DFT results

| Crystal | Symmetry | Method | Shear modulus (Hill average) [GPa] | Young's modulus (Hill average) [GPa] | Elastic constant C11 [GPa] | Elastic constant C12 [GPa] | Elastic constant C13 [GPa] | Elastic constant C33 [GPa] |
|---|---|---|---|---|---|---|---|---|
| tetragonal Y2In3N5 | I4/mmm | PET-OMat-S (machine-learned potential) | 96.58 | 238.5 | 275.0 | 51.14 | 107.6 | 274.3 |